Simulation summary

At the GLLB-SC level, Ga3PAs2 [P3m1, #156] (under 6 GPa pressure) shows a hole mass (harmonic mean over directions) of 0.210 m_e.